DFT results

C6H4Br2S (P2_1/c, No. 14)
functional: r2SCAN+rVV10
mean atoms-in-molecules (AIM) basin volume for C: 10.9 Å3
mean atoms-in-molecules (AIM) basin volume for H: 6.4 Å3
mean atoms-in-molecules (AIM) basin volume for S: 23.7 Å3
mean atoms-in-molecules (AIM) basin volume for Br: 33.2 Å3

ordered Au3Ga0.5Al0.5 (I4/mmm, No. 139)
functional: r²SCAN
average interband ε₂ between 800 and 2500 nm: 30

Li2SrCu2As2 (R-3m)
functional: r²SCAN
Im ε_inter at ħω = 0.5 eV: 1.2
Im ε_inter at ħω = 0.75 eV: 0.07
Im ε_inter at ħω = 1 eV: 0.15
Im ε_inter at ħω = 1.25 eV: 0.45
Im ε_inter at ħω = 1.5 eV: 3.1
Im ε_inter at ħω = 2 eV: 11

TiCuF6 (P-1, No. 2)
functional: r2SCAN+U
distance to the convex hull: 0.0 meV atom⁻¹
volumetric mass density: 3.69 g cm⁻³

TiNi (P-3)
functional: r²SCAN
real part of the dielectric function at 633 nm: 1.8
absorptive part ε_2 of the complex permittivity for 633 nm light: 15

In2ScI5 (Cm, No. 8)
functional: r2SCAN+rVV10
distance to the convex hull: 99 meV atom⁻¹
energy of cohesion: 2.98 eV per atom
volumetric mass density: 4.58 g cm⁻³
formation energy E_f calculated with spin–orbit coupling (SOC): -0.864 eV per atom

BiSr8Sb3I4 (R-3m, No. 166)
functional: r2SCAN+rVV10
V/N: 40 Å3/atom

Sn7Au2Ba3 (Cmmm, No. 65), Mössbauer signal from 119Sn nuclei
functional: r²SCAN
average isomer shift relative to CaSnO3 or SnO2: 2.37 mm/s

brannerite-type MgV2O6 (C2/m)
functional: r2SCAN+SOC
valence-band spin splitting Δ_v: 0.00 meV
VB spin-splitting coefficient α: 0.00 eV Å
conduction-band spin splitting Δ_c: 0.00 meV
coefficient α of the linear-in-k spin splitting in the conduction band: 0.00 eV Å

ZrTa2 (P63/mmc)
functional: r²SCAN
average Zr Bader charge: 1.26 e
average Ta Bader charge: -0.63 e

ZnCuTa2 (P4mm, No. 99)
functional: r²SCAN
real part of the dielectric function at 633 nm: -2.2
absorptive part ε_2 of the complex permittivity for 633 nm light: 20

Mo2W5Nb5 (C2/m, No. 12)
functional: r²SCAN
plasma energy: 6.49 eV
RMS Fermi velocity: 7.45 ×10⁵ m/s
ρλ: 9.22 ×10⁻¹⁶ Ω m²
minimum plasma frequency: 6.14 eV
largest principal value of ω_p: 6.87 eV
ρλ along the most favorable axis: 8.35 ×10⁻¹⁶ Ω m²